PBEsol on HSE06 geometries run on θ-Al2O3, nearest-neighbor Hf_Al–Mg_Al pair, charge -1, spin 1/2, on the Al site with 6 O at a mean 1.93 Å and the Al site with 6 O at a mean 1.93 Å, about C1 symmetry, nucleus: Al with 6 O at 1.82 to 1.94 Å, 3.04 Å from the atom with the most spin (remark: the isotropic part lacks core polarization) finished: isotropic ²⁷Al HFCC = 84.9 MHz, axial part b of the aluminum-27 hyperfine interaction (A∥ = A_iso + 2b) = 1.55 MHz